First-principles data

r2SCAN+rVV10 run on α-cristobalite SiO₂(101), θ(F) = 4.9 nm⁻², ligand transfer F* + CH3OH → OCH3* + HF, which hands OCH3 to a top Si atom (originally bonded to 3 O and 1 F), periodic surface cell, 1.63 nm² in area finished: length of the new O-Si bond in the product = 1.60 Å